formula  case  theory  remark  computed mean energy of the Ru d level in the gap (above the valence band edge) [eV]  computed bottom of the Ru d level in the gap (above the valence band edge) [eV]  computed top of the Ru d level in the gap (above the valence band edge) [eV]  filling of the Ru d level in the gap [%]  share on Ru of the Ru d level in the gap [%]
WS2 (2H polytype, P63/mmc) containing 7.7×10²⁰ Ru atoms per cm³ on 4.17% of its W lattice sites  bulk layered material, dopants in the neutral charge state, periodically repeated, pristine-host r2SCAN+rVV10 cell, C2v (mm2) point symmetry at the dopant site, without SOC  TASK on r2SCAN+rVV10 geometries  not checked against measurements; another form is close in energy, and other methods may prefer it; the valence band edge is ill-defined  1.23  1.02  1.34  0.0  35